Calculated properties

compound & system & method & remark & result \\
\hline
(111) face of silicon with all top-layer atoms singly terminated by OH & etch step (*Si)3Si(OH) + HBr(g) → (*Si)3SiBr + H2O(g) (HBr replacing OH), computational cell spanning 1.15 nm² in the surface plane & r²SCAN+rVV10 & its k-points omit Γ, so the gap may be too wide & energy of the highest occupied state of the initial slab, referenced to vacuum -4.56 eV; energy of the lowest unoccupied state of the initial slab, referenced to vacuum -3.26 eV; E_HOMO of the reacted slab (E_vac = 0, any gas product removed) -4.81 eV; E_LUMO − E_vac of the slab (after the step, any gaseous product desorbed) -3.51 eV \\
gas-phase reaction MoOCl4 + SiF(OSiH3)3 → MoOCl3F + SiCl(OSiH3)3 & second reactant: a molecular model of a fluoride; surface modeled: silica & ωB97X-D3(BJ) & - & ΔS‡ (298 K, 1 bar, singlet path, vs. separated reactants) -203.3 J/(mol K); zero-point vibrational energy contribution to the enthalpy of activation from separated reactants along the singlet path 2.6 kJ mol⁻¹ \\
a single Cu adatom at a close-packed step of Ag(100) & - & RPBE & - & ΔE(terrace → step foot) -0.193 eV \\
amorphous SiO2 with 4.1 OH per nm², carrying the product of O-H* + Mo(C6H6)2 → O-Mo(C6H6)(C6H6·H)* & reaction Mo(C6H6)(C6H6·H)* + H2 → MoH(C6H6)(C6H6·H)* + H* (with that H on an atom that held the fragment, and then MoC12H14 leaves to the gas), cell footprint 1.45 nm² & ωB97M-V//r²SCAN+rVV10 & not checked against measurements; a lower path may exist; one patch of a glass that a learned potential made; the precursor's own reaction is doubtful; the slab has a lower form & activation barrier from the adsorbed state 0.68 eV; TS energy relative to separated reactants 0.57 eV \\
hydrogen-occupied oxygen vacancy (one H) in a-In-Ga-Zn-O, metal atomic ratio In:Ga:Zn = 4:1:1 & per-site values, averaged & HSE06 (relaxed in HSE06) & a learned potential made the glass; not checked against measurements; the RPA puts such levels lower in energy; leaves out sites that trap nothing, so probably too deep for the whole film; some of its traps are shallow in r2SCAN, and may ionise in a larger cell & transition level (−/+) below Ec -0.93 eV; energy separation EC − ET for the +1/-1 transition, each charge state having made any downhill hop -1.00 eV \\
gas-phase dissociation PHMe⁻ → PMe⁻ + H & - & ωB97M-V//ωB97X-D3(BJ) & not checked against measurements & dissociation energy at 0 K 3.47 eV \\
reaction SiH3CH3* → CH3* + SiH3* on Si-terminated IrSi(011) (axes b < a < c) precovered with 3.2 (Cp) per nm² & 1.57 nm² of surface per periodic cell & r²SCAN+rVV10//rev-vdW-DF2 & not checked against measurements & energy of reaction with all species adsorbed separately -1.44 eV \\
amorphous multicomponent oxide with In, Ga and Zn cations in a mole ratio of 5:1:3 & O atom (bonded to 3 In at 2.11 to 2.31 Å), undefected host, quenched structure no. 1 & r²SCAN with semicore states & such values missed their lab check; a learned potential made the glass & ¹⁷O quadrupolar coupling constant C_Q -3.03 MHz \\
amorphous InGaZnO4 (cooled at 3 K/ps) & O atom (bonded to 1 In, 1 Ga and 1 Zn; 3.03 Å from the defect) at an O vacancy holding one H (charge -1; as H on metal; the missing O was bonded to 1 In, 1 Ga and 2 Zn; nearest metals Ga at 1.7 Å, Zn at 1.9 Å, In at 2.4 Å, Zn at 2.5 Å and Ga at 3.5 Å) & r²SCAN & such values missed their lab check; a learned potential made the glass; it may ionize in a larger cell; metals trap two of the electrons, and in HSE06 such forms are almost never as stable as charge +1 & ¹⁷O quadrupolar coupling constant C_Q 4.94 MHz; asymmetry parameter η of the electric field gradient tensor 0.72 \\
amorphous multicomponent oxide with In, Ga and Zn cations in a mole ratio of 3:1:2 & O atom (bonded to 1 In, 1 Ga and 2 Zn; 2.85 Å from the defect) at interstitial H (charge -1; as H on metal; nearest metals Zn at 1.8 Å, In at 1.9 Å, In at 2.8 Å, Zn at 3.1 Å and Ga at 3.3 Å) & LAK on r²SCAN geometries & such values missed their lab check; a learned potential made the glass; usually not the lowest form at this charge & ¹⁷O quadrupolar coupling constant C_Q 2.68 MHz \\
hexagonal GaN & P-for-N substitution, charge +1, spin 1/2, about C1 symmetry, nucleus: Ga with 3 N at 1.90 to 1.92 Å and 1 P at 2.29 Å, 2.29 Å from the atom with the most spin & PBEsol on HSE06 geometries & the isotropic part lacks core polarization & gallium-69 contact hyperfine constant -37.8 MHz; Ga-69 dipolar hyperfine constant A_dip (A∥ = A_iso + 2A_dip) 16.5 MHz \\
Cr-doped 2H-WSe2 monolayer (free-standing) with Cr replacing W and a neighbouring adsorbed H atom & - & HSE & the same atoms are lower as another defect; such values missed their lab check & donor level (0/+) above Ev -0.11 eV; donor level (0/+) below Ec 2.19 eV; (+1/0) charge transition level relative to the vacuum level -5.58 eV; acceptor level (−/0) above Ev 1.44 eV; acceptor level (−/0) below Ec 0.63 eV; (0/-1) charge transition level relative to the vacuum level -4.03 eV \\